Calculations on CsK₂I₂Br in Cmmm with HSEsol yield an average electron effective mass of 0.36 m0.
With r2SCAN+SOC, we obtain for the (110) surface of Sc₄ZrRu₅ in P4/mmm (t_film = 6.8 Å) an E_vac − E_F of 4.30 eV.